Computed values

B2 AlNi, (110) plane strained biaxially by +1.6%, remaining dimensions unchanged by EAM (force field) => E$_{strain}$ 6.556 meV atom⁻¹, half-trace of the in-plane stress tensor (compression negative) 5.558 GPa
AgI [F$\bar{4}$3m], (001) plane strained biaxially by +3%, remaining dimensions unchanged by GFN1-xTB (tight binding) => E$_{strain}$ 16.53 meV atom⁻¹, half-trace of the in-plane stress tensor (compression negative) 2.291 GPa
Pb4SSeTe2 [R3m], +3% biaxial strain in the (0001) plane, other dimensions held by SevenNet-0 (machine-learned potential) => E$_{strain}$ 15.58 meV atom⁻¹, half-trace of the in-plane stress tensor (compression negative) 2.481 GPa
CuAg [P4/mmm], -3% axial strain in the [001] direction by EAM (force field) => E$_{strain}$ 3.208 meV atom⁻¹, applied uniaxial stress (σ > 0 for tension) -2.252 GPa
Ga$_{2}$InN$_{3}$ [Cm], -1% biaxial strain parallel to (001) by GFN1-xTB (tight binding) => E$_{strain}$ 1.281 meV atom⁻¹, half-trace of the in-plane stress tensor (compression negative) -1.482 GPa
InCuP$_{2}$Se$_{6}$ [P$\bar{3}$1c], +1.5% biaxial strain parallel to (0001) by SevenNet-0+D3(BJ) (machine-learned potential) => E$_{strain}$ 2.214 meV atom⁻¹, half-trace of the in-plane stress tensor (compression negative) 1.037 GPa
NbMg$_{14}$Ca [P$\bar{6}$m2], +0.8% biaxial strain parallel to (0001) by PET-OMat-S (machine-learned potential) => E$_{strain}$ 0.787 meV atom⁻¹, half-trace of the in-plane stress tensor (compression negative) 0.673 GPa
O3-type CrNaS$_{2}$, -2% biaxial strain parallel to (0001) by MACE-MPA-0 (machine-learned potential) => E$_{strain}$ 7.640 meV atom⁻¹, half-trace of the in-plane stress tensor (compression negative) -3.390 GPa
Ga3Al2P5 [Cm], -2% uniaxial strain along [100] by GFN1-xTB (tight binding) => E$_{strain}$ 3.275 meV atom⁻¹, applied uniaxial stress (σ > 0 for tension) -2.400 GPa
GaIn$_{2}$P$_{3}$ [I$\bar{4}$m2], (001) plane strained biaxially by -3%, remaining dimensions unchanged by SevenNet-0 (machine-learned potential) => E$_{strain}$ 20.23 meV atom⁻¹, half-trace of the in-plane stress tensor (compression negative) -4.699 GPa
TiO$_{2}$ [P3$_{2}$21], +1.2% biaxial strain parallel to (11$\bar{2}$0) by PET-OMAD-S (machine-learned potential) => E$_{strain}$ 1.467 meV atom⁻¹, half-trace of the in-plane stress tensor (compression negative) 1.029 GPa
In2GaAlO6 [P-6m2], +1.6% uniaxial strain along [0001] by SevenNet-l3i5 (machine-learned potential) => E$_{strain}$ 1.818 meV atom⁻¹, applied uniaxial stress (σ > 0 for tension) 3.158 GPa
Mg2CdZnO4 [Pm], +1% biaxial strain in the (001) plane by SevenNet-l3i5 (machine-learned potential) => E$_{strain}$ 1.217 meV atom⁻¹, half-trace of the in-plane stress tensor (compression negative) 1.460 GPa
Ga$_{3}$PAs$_{2}$ [Imm2], [010], [100] shear strain component = +2.25% by GFN1-xTB (tight binding) => E$_{strain}$ 0.813 meV atom⁻¹, shear component of the stress tensor 0.507 GPa
Zn$_{2}$HgSeTe$_{2}$ [P3m1], -2.4% biaxial strain parallel to (0001) by GGA-PBEsol => E$_{strain}$ 9.475 meV atom⁻¹, half-trace of the in-plane stress tensor (compression negative) -2.228 GPa
Pb3HfNb2O9 [Cmmm], +1.2% biaxial strain in the (001) plane by SevenNet-0 (machine-learned potential) => E$_{strain}$ 3.890 meV atom⁻¹, half-trace of the in-plane stress tensor (compression negative) 3.571 GPa